DFT results

LaYH6O6 (P-6) was studied in LDA, where its electron band mass equals 0.55 m_e. Within PBE0@PBE, a (010) slab of InGa5As6 (Cm) (6.1 Å film) is found to have an EA of 4.3 eV. Within LDA, a N dopant on an O site (next to 1 Ir) in Ba2IrO4 (I4/mmm) (1 in 20) is found to have a unit-cell edge length a of 3.945 Å, a c-axis lattice parameter of 13.11 Å, a mean separation between the doped site and its nearest neighbour (NN) of 1.881 Å and a relative change in mean atomic volume of 0.348 %. Within r2SCAN, a (100) slab of NiFe (Pmmn) (6.3 Å film) is found to have a magnetization M of 1.8 Bohr magnetons per atom. A nanosheet of CdI2-type SnSe2 (5 layers) was studied in HSE06@PBE, where its ionization potential equals 6.3 eV. Within SevenNet-0 (machine-learned potential), a neutral P-on-In antisite in In2PAs (P-4m2) (32-atom cell, from the pure elements) is found to have an E_f of 1.1 eV. Within LDA, ScInN2 (C2/m) (remark: without LO-TO splitting) is found to have a highest Γ-point phonon frequency of 598 1/cm. A thin (100)-oriented layer of WMoSi4 (about 8 Å thick ({001} on the underlying tetragonal axes), with Ge for the outermost Si) was studied in RPBE, where its electronic DOS in a window of about ±0.2 eV centered on the Fermi energy equals 0.585 states/eV per atom. A (10-10) slab of TaN (P63/mmc) (7.5 Å film) was studied in r²SCAN+rVV10, where its electronic DOS in a window of about ±0.2 eV centered on the Fermi energy equals 0.446 states/eV per atom. CrB-type NiB was studied in PBEsol, where its unit-cell edge length a equals 2.891 Å, its lattice parameter b equals 7.312 Å and its c-axis lattice parameter equals 2.969 Å. In experiments on it, a = 2.93 Å (oC8, on the paper's own axes). A (11-20) slab of In5P2AsSb2 (R3m) (4.4 Å film) was studied in HSEsol, where its ionization potential equals 5.5 eV. A (11-20) slab of MgZnO2 (P3m1) (6.6 Å film) was studied in PBE, where its average nearest-neighbor distance ⟨dNN⟩ equals 1.928 Å, its slab thickness between the outermost nuclei equals 5.037 Å and its shortest interatomic contact equals 1.888 Å.